Computed values

Calculations on NaTcH₂Cl₈ in C2/m, No. 12 with r²SCAN+rVV10 yield a magnetisation of 0.088 T and a spin polarisation at Fermi level of 100 %.
Calculations on RbReCl₆ in R-3, No. 148 with r²SCAN+rVV10 yield a magnetisation of 0.11 T and a spin polarisation at Fermi level of 100 %.
With r²SCAN, we obtain for perovskite-type YRh₃B in Pm-3m, No. 221 a magnetisation of 0.086 T and a spin polarisation at Fermi level of 3 %.
Calculations on ZrRh4Sn3 in I4/mmm with r²SCAN yield a magnetisation of 0.078 T and a spin polarisation at Fermi level of -4 %.
Calculations on Cr₂CoIr₉ in P4/mmm, No. 123 with r²SCAN yield a magnetisation of 0.014 T and a spin polarisation at Fermi level of 24 %.
With r²SCAN+U+rVV10, we obtain for Rb6MnI8 in R-3 a magnetisation of 0.088 T.
With r²SCAN, we obtain for Mg₂RuGa₃ in P6₃/mmc, No. 194 a magnetisation of 0.054 T and a spin polarisation at Fermi level of 0.0 %.
Calculations on Zn₅MnO₄(BO₃)₂ in Pmc2₁, No. 26 with r²SCAN+U yield a magnetisation of 0.20 T and a spin polarisation at Fermi level of 91 %.
Calculations on NiRh₂Pd in P4/mmm, No. 123 with r²SCAN yield a magnetisation of 0.72 T and a spin polarisation at Fermi level of -43 %.
Calculations on Co₃Ni₂ in P4/mmm, No. 123 with r²SCAN yield a magnetisation of 1.53 T and a spin polarisation at Fermi level of -61 %. As measured, Ni0.4Co0.6 (alloy, fcc, Fm-3m) has a saturation magnetisation of 1.4 T.
Calculations on Y₄Co₇Si₆ in Im-3m, No. 229 with r²SCAN yield a magnetisation of 0.022 T and a spin polarisation at Fermi level of 22 %.
With r²SCAN, we obtain for Sc₄TiCo₅ in P4/mmm, No. 123 a magnetisation of 0.13 T and a spin polarisation at Fermi level of 36 %.
With r²SCAN+rVV10, we obtain for C₂₆H₃₀N₂NiO₄P₂S₄ in P-1, No. 2 a magnetisation of 0.033 T.
With r²SCAN, we obtain for Ba₇Mg₂Au₂ in Cmmm, No. 65 a magnetisation of 0.004 T and a spin polarisation at Fermi level of 11 %.
Calculations on Ca₂LaAu in Cmcm, No. 63 with r²SCAN yield a magnetisation of 0.019 T and a spin polarisation at Fermi level of -18 %.
With r²SCAN, we obtain for Co₄GaS₈ in F-43m, No. 216 a magnetisation of 0.052 T and a spin polarisation at Fermi level of -56 %.
With r²SCAN, we obtain for Cs6Au2O in P21/c a magnetisation of 0.019 T and a spin polarisation at Fermi level of -21 %.
With r²SCAN, we obtain for Ni₂Rh₉Cu in P4/mmm, No. 123 a magnetisation of 0.52 T and a spin polarisation at Fermi level of -37 %.
Calculations on NaEuP₂S₆ in P-1, No. 2 with r²SCAN yield a magnetisation of 0.30 T and a spin polarisation at Fermi level of 94 %.
With r²SCAN, we obtain for YHfFe₁₀ in Pmmm, No. 47 a magnetisation of 1.60 T and a spin polarisation at Fermi level of -45 %.
Calculations on NbCoIrGa in F-43m with r²SCAN yield a magnetisation of 0.40 T.
Calculations on K₃La₂CeS₆ in C2/m, No. 12 with r²SCAN+rVV10 yield a magnetisation of 0.034 T.
With r²SCAN+rVV10, we obtain for Gd2CBr2 in P-3m1 a magnetisation of 1.34 T.
Calculations on YTiCo₄ in F-43m, No. 216 with r²SCAN yield a magnetisation of 0.50 T and a spin polarisation at Fermi level of -22 %.